rev-vdW-DF2 predicts that the band of the Si-O stretch of O bonded to Hf and Si (mixed with the Hf-O stretch of O bonded to Hf and Si; one mode per cell) at the reacting site before the step O-HfCl3* + H → O-HfCl2* + HCl (earlier: HfCl4 binds at O-H and loses Cl as HCl) on SiO2(101) (α-cristobalite, 4.9 single silanols/nm²) (1.6 nm² cell) (remark: not checked against measurements) has an infrared intensity (per cell, field normal to the surface) of 320 km/mol.

DFT-PBEsol predicts that the band of the Ir-H stretch of IrH bonded to 9 Ir and Si (one mode per cell) at the reacting site after the step SiH3* → SiH2* + H* (earlier: SiH4 dissociates at its bond to H) on clean Ir(111) surface (1.0 nm² cell) (remark: not checked against measurements; one H had left the Si atom beforehand, which the equation doesn't show; the product may have lower forms) has an infrared intensity (per cell, field normal to the surface) of 0.3 km/mol.

r2SCAN+rVV10 predicts that the band of the C-C stretch of CH2 bonded to C and Si (mixed with the rock of CH3 bonded to C; C-C stretch of CH3 bonded to C; the lower in wavenumber of 2 such; one mode per cell) at the reacting site after the step N-H* + Si(nPr)Cl3 → N-Si(nPr)Cl2* + HCl on β-Si3N4(0001) functionalized with NH2 at 6.0/nm² and NH at 6.0/nm² (1.5 nm² cell) (remark: not checked against measurements; the product may have lower forms) has an infrared intensity (per cell, field normal to the surface) of 0.0 km/mol.

rev-vdW-DF2 predicts that the band of the Si-O stretch of O bonded to Ga and Si (mixed with the Ga-O stretch of O bonded to Ga and Si; one mode per cell) at the reacting site after the step O-H* + SiMe3(NMe2) → O-SiMe3* + HNMe2 on InGaZnO4 (amorphous, surface OH: 6.9 nm⁻²) (1.2 nm² cell) (remark: not checked against measurements; one small patch, and a learned potential made the glass; the product may have lower forms) has an infrared intensity (per cell, field normal to the surface) of 68 km/mol.